Calculated properties

Crystal, Case, Method, Remark, ΔE_rxn (separated reactants → adsorbed products) [eV]
amorphous HfO2 with 6.7 OH per nm², "reaction Hf(NO3)4 → Hf(NO3)3* + NO3* at a full inhibitor layer of aniline (bound by aniline + OH* → C6H6N* + H2O; 4.2 per nm²), less one molecule per cell,, 1.19 nm² cell", rev-vdW-DF2//r2SCAN+rVV10, not checked against measurements; one patch of a glass that a learned potential made, -0.13